Calculated properties

| crystal | space group | functional | calculated band gap [eV] |
|---|---|---|---|
| lead thiosilicate | Ama2, No. 40 | HSE06 | 2.61 |